La5RuIn [P4/mmm, no. 123] was studied in r2SCAN, where its electrons per atom (filled shells, In 5s) equals 1.2, its band centre from the Fermi level (filled shells, In 5s) equals -5.30 eV, its electrons per atom (filled shells, In 5p) equals 2.2 and its band centre from the Fermi level (filled shells, In 5p) equals -1.28 eV.